DFT results

Q: What does DD-r²SCANH give for Se substituting for O (site 1 of 4) in SrGa4O7 (C2/c) (1 in 14)?
A: The theoretical largest spacing between adjacent energy levels near the Fermi level is 3.885 eV and the theoretical gap between the highest occupied and lowest unoccupied levels is 3.885 eV.

Q: What does r²SCAN+SOC give for the (100) tetragonal WTi$_{3}$C$_{4}$ surface (I4/mmm) (film thickness 10.7 Å)?
A: The WF is 3.84 eV.

Q: What does PBEsol give for Ru substituting for Fe (site 1 of 3) in Fe3Co5Ni2 (Cm) (1 in 9)?
A: The cell parameter a is 15.19 Å, the lattice parameter b is 2.462 Å, the lattice parameter c is 5.885 Å, the mean dopant-site bond length (CN = 12) is 2.491 Å and the per-atom volume change ΔV/V$_{0}$ is 0.242 %.

Task: estimate the r²SCAN+SOC result for the (001) orthorhombic Hf$_{6}$CuZn$_{5}$ surface (Immm) (film thickness 6.9 Å).
Answer: WF 4.43 eV